First-principles data

G0W0@r2SCAN (with r2SCAN's spin-orbit coupling added) predicts that ordered Hg0.5Zn0.5Te0.25Se0.75 in C2 has a calculated lowest direct energy gap at the G0W0 level including spin–orbit interaction of 0.74 eV and a lowest direct bandgap relative to the fundamental bandgap (one-shot GW with spin-orbit interaction) of 0.00 eV.

DFT (r2SCAN) gives Ca2Mn2Ni15 in R-3m a V/N of 13 A^3/atom.

DFT (r2SCAN) gives Fe6Ga in R-3m a ΔE_f of -0.1 eV per atom.

DFT (r2SCAN) gives Gd12Co6Pb in Im-3 a density of 8.56 g/cm^3, a decomposition energy ΔE_d (compound minus competing phases) of 8 meV/atom, a crystal binding energy relative to isolated atoms of 4.33 eV per atom and a N(E_F) of 0.44 per eV per atom.

DFT (r2SCAN) predicts that Zr3Ir in I-42m has a negative of the reaction energy for H2 uptake of 1.95 eV per molecule and a first-step gravimetric H2 capacity of 0.22 %.

hybrid DFT (HSE06) gives Y3VO6 in Cmc21 a calculated smallest direct band-gap energy E_g,dir of 3.06 eV, a density of 5.15 g/cm^3 and a decomposition energy ΔE_d (compound minus competing phases) of 68 meV/atom.

PBEsol+DMFT at 600 K, paramagnetic gives δ′-dititanium nitride a DMFT quasiparticle mass enhancement m*/m_b of 1.19, a DMFT Sommerfeld coefficient C_el/T per formula unit of 3.7 mJ/(mol K²), an equal-time local moment from DMFT of 1.556 Bohr magnetons, a local magnetic moment at long times in dynamical mean-field theory of 0.06 Bohr magnetons and a DMFT gap in the paramagnetic phase of 0.0 eV.

DFT (r2SCAN) gives olivine-type Mn2SiS4 in Pnma a density of 3.21 g/cm^3, a decomposition energy ΔE_d (compound minus competing phases) of -5 meV/atom and a crystal binding energy relative to isolated atoms of 4.25 eV per atom. In experiments on Mn2SiS4 (phase not stated), the density is 3.157 g/cm³ (single crystal, orthorhombic, X-ray density).

DFT (r2SCAN) gives Y2Si3O3N4 melilite a total magnetic moment per atom of 0.0 μB/atom.

the RPA on the bulk modulus (on r2SCAN's orbitals) predicts that SrInBi2 in P4/mmm has a B_0 (RPA) of 42.9 GPa.

DFT (r2SCAN) gives the Ti3Si2 (201) surface in P4/mbm an E_vac − E_F of 4.3 eV.

DFT (r2SCAN) predicts that the CaFeAl4 (102) surface in Pmma has an E_vac − E_F of 3.7 eV.

DFT (r2SCAN) predicts that Ni6InPb in P4/mmm has a density of 10.76 g/cm^3, a decomposition energy ΔE_d (compound minus competing phases) of 127 meV/atom, a crystal binding energy relative to isolated atoms of 4.07 eV per atom and a N(E_F) of 0.56 per eV per atom.

DFT (r2SCAN) predicts that the Rh4InAs3 (102) surface in Pm has a specific surface energy of 1.3 J/m2.

spin-polarised G0W0@r2SCAN gives FeTiSbO6 in P42nm a G0W0 quasiparticle energy of the lowest unoccupied d level measured from E_C (r2SCAN start) of 0.00 eV.

r2SCAN+rVV10 predicts that a (101)-oriented surface of digallium pentatelluride (Ga2Te5) in I4/m has a specific surface energy of 0.4 J/m2.

r2SCAN+rVV10 predicts that ordered InAs0.5P0.5 in P-4m2 has a V/N of 27 A^3/atom.

r2SCAN+rVV10 gives Zn3Te2S in P3m1 a density of 5.32 g/cm^3, a decomposition energy ΔE_d (compound minus competing phases) of 70 meV/atom and a crystal binding energy relative to isolated atoms of 2.78 eV per atom.

DFT (r2SCAN) gives the NbMo5 (100) surface in Cmmm an E_vac − E_F of 4.5 eV.

r2SCAN+rVV10 predicts that Al2BiAs in I-42d has a total magnetic moment per atom of 0.0 μB/atom.

r2SCAN+U+rVV10 gives iron oxybromide (FeOBr) in Pmmn a calculated smallest direct band-gap energy E_g,dir of 1.65 eV.

DFT (r2SCAN) gives MgZr4O9 in C2/m a total magnetic moment per atom of 0.0 μB/atom.

DFT (r2SCAN) predicts that MgGa2SiN4 in I-42m has a ΔE_f of -1.0 eV per atom.

DFT (r2SCAN) gives calcium nitride (Ca3N2) in C2/m a V/N of 17 A^3/atom.